{"formula": "monoclinic ScCuSSe", "sg": "No. 12", "xc": "HSE", "atomic volume [Å^3/atom]": 20}
{"formula": "trigonal Na2ThP2", "sg": "No. 164", "case": "+1.5% uniaxial deformation along [0001]", "xc": "GGA-PBEsol", "calculated minimum direct energy gap [eV]": 1.560}